Calculated properties

Formula & Theory & Remark & Energy of substitutional C relative to the lowest-energy C configuration there [eV] & Energy of C in the interstitial position above its ground-state configuration there [eV] \\
\hline
C diffusion along the Σ11 (113)[1-10] symmetric tilt grain boundary in fcc Ag & DFT-PBEsol & the same calculation in r2SCAN missed its lab check & 0.82 & 0.00 \\
diffusive transport of carbon along the Σ5[001](210) symmetric tilt GB in molybdenum (bcc) & DFT-r2SCAN & this method missed its lab check & 0.29 & 0.00 \\